First-principles data

| Formula | System | Theory | Remark | Result |
|---|---|---|---|---|
| bond scission in a free Sc(SiH3)Cl2 molecule to form ScCl2 and SiH3 | - | B2GP-PLYP-D3(BJ)//ωB97X-D3(BJ) | not checked against measurements | D_0 2.52 eV |
| initially bare (110)-oriented InP after a surface uptake of 6.1 × 10¹⁴ HBr/cm² | reaction HBr(g) → HBr(surface, split or whole), surface unit cell of 1.47 nm² | HSE06//r2SCAN+rVV10 | r2SCAN+rVV10 missed its lab check on metals; a rebuilt layer, which a real surface needn't reach | integral reaction energy at this coverage, averaged from zero coverage -1.25 eV; ΔEr averaged over the coverage interval starting at 4.1 nm⁻² and ending at this coverage -0.41 eV |
| one Ir atom on free-standing pristine monolayer h-BN, at 4% biaxial tension | - | HSE06+rVV10 on r2SCAN+rVV10 geometries | not checked against measurements | energy barrier for passing through the monolayer from the landing site 3.71 eV |
| amorphous InGaZnO4 with a low mass density of 4.75 g cm⁻³ | O atom (bonded to 1 In, 1 Ga and 2 Zn at 1.88 to 2.29 Å), defect-free, melt-quenched sample 1 | HSE06 on r2SCAN geometries | such values missed their lab check; a learned potential made the glass | ¹⁷O quadrupolar coupling constant C_Q -3.48 MHz |
| gas-phase dissociative electron attachment e⁻ + Te(OH)(OiPr) → Te(OH)⁻ + OiPr | - | r2SCAN-D4//ωB97X-D3(BJ) | not checked against measurements | thermochemical threshold Eth(0 K) 0.56 eV |
| monoclinic (P21/c) Hf0.5Zr0.5O2 with Te on 6.25% of the cation sites | stress-free, one quasi-random Hf15Zr15Te2O64 cell | LDA | not checked against measurements | computed E_gap (counting any defect levels) 3.04 eV |
| the aqueous reaction HCl + Si(NH2)3(N(SiH3)2) → SiCl(NH2)3 + SiH3(NHSiH3) | undissociated molecules at 1 mol/L in pure water, no explicit solvent | DLPNO-CCSD(T)/CBS//B3LYP-D4 plus ωB97M-V/SMD solvation | checked against only a few measurements | ΔrG(25 °C) -43.8 kJ/mol |
| bixbyite Dy2O3 | S on the O site (S_O) | DD-RSH-CAM | the host's gap may be too wide; 4f levels left out | (+2/0) transition level above the valence band 2.65 eV; (+2/0) transition level below the conduction band 4.09 eV; (0/-1) acceptor level above the valence band 6.11 eV; (0/-1) acceptor level below the conduction band 0.62 eV |